{"formula": "Zr5Sn3", "sg": "P6_3/mcm", "case": "(0001)-oriented surface", "xc": "GGA-PBEsol", "surface energy σ [J m-2]": 1.69}
{"formula": "Y5Au2", "sg": "C2/c", "xc": "r²SCAN", "V/N [Å3/atom]": 28.3}